{"formula": "rhombohedral HfO2 (111) slab model (space group R3, No. 146, 5 cation layers, no substrate)", "case": "indexed on a 5.1 × 5.1 × 5.1 Å cell, in-plane lattice relaxed, with areas as cut, bare, faces named by its polarization as cut", "xc": "r²SCAN+rVV10", "remark": "not checked against measurements; the film left that phase as it relaxed, and what it became depends on the search", "surface excess energy per unit area relative to the parent crystal, averaged over both sides [J m⁻²]": 1.236, "relative energy ΔE referenced to monoclinic P21/c bulk [meV per cation]": 528.9, "vacuum level of the positively polarized surface relative to the negatively polarized surface [eV]": -2.41}